First-principles data

CoNi₂Cu in P6̄m2, no. 187; PET-OMat-S (machine-learned potential); bulk modulus K 181 GPa
TiWS₃Se in P3m1, no. 156; GFN1-xTB (tight binding); bulk modulus K 60 GPa
MnFe₂Co₉ in P4/mmm, no. 123; MACE-MPA-0 (machine-learned potential); bulk modulus K 145 GPa
TiWRu₂ in P4/mmm, no. 123; MACE-MPA-0 (machine-learned potential); bulk modulus K 279 GPa